Computed values

GW (G0W0 from PBE) run on rock-salt CsCl (space group Fm-3m), -1% biaxial strain in the (001) plane finished: calculated band-gap energy = 7.58 eV [measured: unstrained CsCl (Pm-3m): band gap = 8.2 eV]
LDA run on MgAl2S2Se2 (space group R-3m), -0.8% biaxial strain in the (0001) plane finished: calculated band-gap energy = 2.14 eV